Simulation summary

Within HSE06 on r2SCAN geometries (VASP), Sn solute atom at an P lattice site, coherent TB on (111), in BP in F4̄3m (rotation twin, charge state -1, relative to the same bulk site on the lower-energy side of the polar boundary) (remark: not checked against measurements; uncertain by about 0.005 eV from the potential step across the fault) is found to have a site energy at 1.0 Å from the fault center toward the cation face (hexagonal stacking) of -0.159 eV and a site energy E_site in cubic (ABC) stacking at a distance of 1.6 Å from the central plane of the fault in the anion-face direction of -0.026 eV.
Interstitial He atom at a coherent twin interface on the (111) plane of Al in Fm3̄m (vs. its ground-state site in the bulk crystal) was studied in r2SCAN (VASP) (remark: not checked against measurements), where its site energy at 0.0 Å from the fault center with 3 Al neighbors equals -0.240 eV, its site energy at 1.1 Å from the fault center with 1 Al neighbors equals -0.050 eV, its site energy at 1.5 Å from the fault center with 4 Al neighbors equals 0.030 eV, its site energy at 3.8 Å from the fault center with 4 Al neighbors equals 0.041 eV and its site energy at 6.2 Å from the fault center with 4 Al neighbors equals 0.090 eV.